Calculations on Ti$_2$BiNaO$_6$ (R3) with DFT-PBE yield an E$_{form}$ of -2.4 eV per atom. Calculations on CrNaF$_3$ (Cc) with DFT (r2SCAN) yield an E$_{form}$ of -2.8 eV per atom. Calculations on SmB3O6 (C2, No. 5) with DFT (r2SCAN) yield an E$_{form}$ of -2.9 eV per atom. Calculations on SiClF$_3$ (R3m) with r2SCAN+rVV10 yield an E$_{form}$ of -2.9 eV per atom. Calculations on BaSi2O2N2 (Cmc21) with r2SCAN+rVV10 yield an E$_{form}$ of -2.4 eV per atom. With DFT-PBEsol, we obtain for Ni$_4$ScLa (F$\bar{4}$3m) an E$_{form}$ of -0.4 eV per atom. With DFT (r2SCAN), we obtain for PbPtCs (F$\bar{4}$3m) an E$_{form}$ of -0.2 eV per atom. Calculations on AuCu3-type Pb$_3$La with DFT (r2SCAN) yield an E$_{form}$ of -0.5 eV per atom. Experimentally, it has a formation enthalpy of -206 kJ/mol, or -0.533 eV/atom (AuCu3 type, 298 K, calorimetry). Calculations on Pt$_3$Ni$_2$Ce (P6/mmm) with DFT-PBE yield an E$_{form}$ of -0.6 eV per atom. With DFT (r2SCAN), we obtain for Co$_2$Mn$_3$Y (Cmmm) an E$_{form}$ of -0.1 eV per atom. Calculations on Cu$_2$Li$_4$Te$_3$ (I4/mmm) with r2SCAN+rVV10 yield an E$_{form}$ of -0.7 eV per atom. With DFT (r2SCAN), we obtain for CoLiGe (P$\bar{3}$m1) an E$_{form}$ of -0.1 eV per atom. Calculations on Al$_5$Bi$_2$Se$_8$Br$_5$ (P3m1) with r2SCAN+rVV10 yield an E$_{form}$ of -0.9 eV per atom. Calculations on SnAuK (P6$_3$/mmc) with DFT (r2SCAN) yield an E$_{form}$ of -0.2 eV per atom. Calculations on Mo2BC (Cmcm) with DFT-PBE yield an E$_{form}$ of -0.3 eV per atom. Calculations on AuNiF$_6$ (R$\bar{3}$) with PBE+U yield an E$_{form}$ of -1.6 eV per atom. With r2SCAN+rVV10, we obtain for CrI2 (Cmc21) an E$_{form}$ of -0.6 eV per atom. As measured, CrI2 (Cmc21) has a formation enthalpy of -159 kJ/mol (orthorhombic). Calculations on Fe$_2$Ni$_3$Te$_2$O$_{12}$ (P1) with DFT (r2SCAN) yield an E$_{form}$ of -1.2 eV per atom. Calculations on MnI2 (Pnnm) with r2SCAN+U yield an E$_{form}$ of -0.8 eV per atom. Experiment gives MnI2 (P-3m1) a formation enthalpy of -59.3 kcal/mol (298 K). With DFT (r2SCAN), we obtain for MnMg$_2$N$_2$ (C2/m) an E$_{form}$ of -0.7 eV per atom. With r2SCAN+rVV10, we obtain for Fe$_2$NaF$_6$ (Cm) an E$_{form}$ of -2.7 eV per atom. With r2SCANh, we obtain for YSeF (P2$_1$/m) an E$_{form}$ of -3.3 eV per atom. Calculations on LiSiBO$_4$ (I$\bar{4}$) with r2SCAN+rVV10 yield an E$_{form}$ of -2.8 eV per atom. With DFT-PBE, we obtain for Sn$_2$Mn$_2$Na$_3$S$_8$ (P2) an E$_{form}$ of -0.7 eV per atom.